AlBrI(a) → AlBr(a) + I(a) on the Al-terminated (110) face of Al3Ta by harmonic transition-state theory on r2SCAN+rVV10//rev-vdW-DF2 (remark: the same calculation in rev-vdW-DF2 missed its lab check on barriers) => log10 of the forward rate constant in s⁻¹ at 200 °C 5.4, log10 of the forward rate constant in s⁻¹ at 300 °C 6.6, log10 of the forward rate constant in s⁻¹ at 400 °C 7.5